Simulation summary

At the DFT (PBEsol) level, the As(Pd)⁰ defect (12-fold site) in Pd₇InSb₂As₂ in #12 (48 atoms per supercell) shows a density of states within about 0.4 eV of the Fermi energy of 0.343 states/eV per atom. According to DFT (r2SCAN), MgCd₇Si₄ in #215 has a density of states within about 0.4 eV of the Fermi energy of 0.174 states/eV per atom and a ΔH_mix relative to Mg₂Si (Fm3̄m) and Cd₂Si (Fm3̄m) of -6.193 meV/atom.